{"compound": "(10-17)-oriented Ga2PbI6 surface", "space_group": "R3", "method": "r2SCAN+rVV10", "E_surf [J/m^2]": 0.20}
{"compound": "Ag2CdGeTeSe3", "space_group": "Cm", "system": "(221) surface", "method": "r2SCAN+rVV10", "E_surf [J/m^2]": 0.43}
{"compound": "(10-12)-oriented SnTi2O6 surface", "space_group": "P-31m", "method": "r2SCAN+rVV10", "E_surf [J/m^2]": 1.27}
{"compound": "Ti5Se", "space_group": "C2/m", "method": "DFT (r2SCAN)", "cell volume per atom [Å^3/atom]": 16.8}